Calculated properties

Formula & Symmetry & System & Functional & Remark & Result \\
\hline
Pca2_1 HfO2 (001) slab in vacuum (2 cation layers) & - & polar axis c, 1×2 cell, with 1 × (O²⁻ added on the positive face and O²⁻ taken off on the negative face) per 52 Å² cell, faces named by its polarization as cut & r2SCAN+rVV10 & not checked against measurements; the film left that phase as it relaxed, and what it became depends on the search & relaxation of the metal-layer spacing d_1,2 compared with the bulk crystal (first layer on the positive side of the polarization) -10.6 % \\
bare Ni(111) & - & surface Ni atom (bonded to 9 Ni, and to C of the adsorbate; 0.1 Å above the adsorbate-free surface's top heavy atom; one of 6 alike) beside reacted Mo(CO)6 (split into C5MoO5 (on Ni) and CO (on Ni)), coverage 1.20 per nm² & PBEsol ΔSCF on r2SCAN+rVV10 geometries & its lab check passed, but had no case like this; its calibration, in a metal, may not carry over; other products may be lower; about the mean of a spin-split line & Ni 2p3/2 core-level binding energy (CLBE, Fermi-level reference, aligned to one measured peak) 852.17 eV \\
TiSi & Pnma & single additional Ti atom, having taken the site of one Si, which it pushed off & PBEsol + defect scattering theory & not checked against measurements; only the initial slope, as a whole at.% may add far less; less reliable, as a host atom has left its site; it's magnetic in only some functionals & Tr(Δρ0)/(3c) (c → 0) 113 μΩ cm per at.% \\
loss of one F atom from adsorbed SiHF2 to the Si/Ti-terminated Ti5Si3(0001) surface, leaving SiHF* and F* & - & - & RPBE//rev-vdW-DF2 & not checked against measurements; the program warned about an electronic state & reaction energy E_rxn, non-interacting separate adsorbates -0.52 eV \\
non-crystalline SiCN hydrogenated to 21 at.% H (cell formula Si46N32C26H28) & - & reaction Si-N + H2 → Si-H + H-N of one molecule with one Si-N bond, at one 1.74 Å bond picked as typical, with the attacked Si bonded to 2 N and 2 C, and the leaving N to 3 Si at angles of 90° and 129° to the bond & PBE0-D3(BJ) on r2SCAN+rVV10 geometries & the glass is a bond-switching model; this glass's gap and easiest reactions may be those of defects; the highest of 2 saddles; the attacked bond doesn't fully break & theoretical transition-state band gap at Γ 3.45 eV \\
short-circuited Ir(111)/Hf0.5Zr0.5O2(111)/Ir(111) capacitor with the film in the ferroelectric Pca2_1 phase & - & 6 cation planes thick, ordered alloy, fcc Ir strained to fit the film, abrupt single-domain model, polarization counted from cubic fluorite, with 1/2 O removed for each outermost cation at its top interface, polarized away from the top interface, at the interface that the polarization points away from & r2SCAN+rVV10 & not checked against measurements & interlayer spacing between the last cation layer of the film and the first electrode layer 2.59 Å; electrode rumpling (first atomic layer) 0.22 Å; QTAIM charge per unit area on the closer half of the electrode -3.32 e/nm²; average net charge on the film's outermost oxygen atoms from Bader analysis -1.25 e; height of the film's outermost O atom relative to its last cation plane 0.55 Å \\
GaAs & F-43m & interstitial Cu at the perfect screw dislocation, Burgers vector 1/2⟨110⟩, line along ⟨110⟩, core structure: glide set, reconstructed with a double period, one defect per 16.0 Å of line & HSE06 on r2SCAN geometries & the same calculation in r2SCAN missed its lab check in Si; the core shifts or is rebuilt, so it depends on the defects' spacing & Eb to the dislocation (Eb > 0 attractive), EF − E_VBM = 0.17 eV 0.84 eV; Eb to the dislocation (Eb > 0 attractive), EF − E_VBM = 1.16 eV 1.72 eV \\
a-InGaZnO (In:Ga:Zn = 1:4:1) & - & O atom (neighbours Ga at 1.83 Å (which has 4 O), Ga at 1.90 Å (4 O), Zn at 2.00 Å (4 O); 2.4 Å from the defect) at an O vacancy (charge +2; the missing O was bonded to 2 Ga and 1 Zn; nearest metals Ga at 2.3 Å, Zn at 2.4 Å, Ga at 2.6 Å, Ga at 3.5 Å and Ga at 3.6 Å), 1 eV broadening, energy scale calibrated to ZnO's measured peak & r2SCAN with half a core hole & such values missed their lab check; a learned potential made the glass & O K-edge absorption threshold (taken at a cross-section of 0.25 Mb) 532.45 eV; O K-edge absorption centroid position in the 528–548 eV window 539.10 eV; photon energy of the 1st of 4 absorption maxima at the oxygen K edge 534.8 eV; hν at the 2nd of 4 O K-edge absorption maxima 538.6 eV; oxygen K-edge NEXAFS peak position (3rd peak out of 4) 541.8 eV; O K-edge XAS peak position (4th of 4 peaks) 546.2 eV \\
4-atom Zn cluster on clean beta-phase Si3N4(0001) & - & unreacted with the surface & HSE06+D3(BJ)//r2SCAN+rVV10 & the same calculation in r2SCAN+rVV10 missed its lab check; the surface is metastable, as it has a lower form & E(heaped or upright) − E(flat-lying) 0.31 eV \\
dissociation of gaseous TaCl5(NH3) into TaCl5 and NH3 & - & - & CCSD(T)//ωB97X-D3(BJ) & not checked against measurements & D_0 1.22 eV \\
beta-Ga2O3 & - & Br substitutional on O, on the O site with 3 Ga neighbours at a mean 1.91 Å, net spin 1 μB at charge +2 and 0 μB at charge +1 & DD-r2SCAN & one charge is never the lowest (negative U); the host also self-traps holes; from an extrapolated curve; such barriers missed their lab check, and real ones can be far lower & classical h⁺ capture barrier (CCD curve crossing, q_initial = +1) 0.03 eV; Marcus barrier for hole capture in charge state +1 0.03 eV \\
(111) surface of germanium with every outermost atom terminated by a single hydrogen atom & - & etch step (*Ge)GeH2F → *GeF + GeH2(g) (GeH2 leaving), 1.25 nm² cell & r2SCAN+rVV10 & the saddle covers only part of the step & outward dipole moment of the cell at the TS relative to the unreacted surface -0.16 e Å; q_Hirshfeld(reacting F, TS) -0.17 e \\
zinc-blende InP & F-43m & N–O defect pair (N_P–O_P), charge -1 & r²SCAN & - & partial charge q from Bader analysis of one In atom 4.2 Å away from the defect center, the higher in signed value of 2 types there 1.00 e; q_Bader(In) at 4.4 Å from the defect centre (mean of 2 atoms, lower-valued of 2 distinct sets there) 0.81 e; partial charge q from Bader analysis of one In atom 4.4 Å away from the defect center, the higher in signed value of 2 types there 0.96 e; average Bader charge of 2 P atoms 5.2 Å from the defect center -0.83 e; average Bader charge of 2 P atoms 5.3 Å from the defect center -0.83 e; average Bader charge of 2 In atoms 5.5 Å from the defect center 0.81 e \\
am-InGaZnO4 with a surface OH concentration of 6.9 per nm² & - & surface O atom (bonded to Ga and In, and to Hf of the adsorbate; 0.4 Å below the adsorbate-free surface's top heavy atom) beside reacted Hf(NEtMe)4 (turned into C12H33HfN4 (with H from the slab, on Ga and O)), coverage 0.43 per nm² & r2SCAN+rVV10 & one small patch, and a learned potential made the glass; the surface is metastable, as it has a lower form; other products may be lower & d_O-Ga 1.93 Å; d_O-In 2.06 Å; oxygen–hafnium bond distance to the adsorbate 2.11 Å \\
reaction of BBr3 with CH3CH(CH3)OH to form BBr2OCH(CH3)2 and HBr in the gas phase & - & - & ωB97X-D3(BJ) & - & first reactant's reacting B–Br bond length 1.89 Å; Mayer bond order in reactant 1 of the B–Br bond involved in the reaction 1.38; Hirshfeld partial charge on the B atom of the first reactant 0.09 e; internuclear distance of the reacting H–O bond in the second reactant 0.96 Å; Mayer bond order of the second reactant's reacting hydrogen–oxygen bond 0.98 \\
initially clean TiO2-ended tetragonal SrTiO3(001) slab in which 2.5 O nm⁻² have each been replaced by 2 Cl & - & removal of one surface atom as TiCl4(g), 1.21 nm² cell & rev-vdW-DF2//r2SCAN+rVV10 & not checked against measurements; an upper bound & ΔE_rem (minimum over sites found, any ligands supplied by the surface) 4.79 eV \\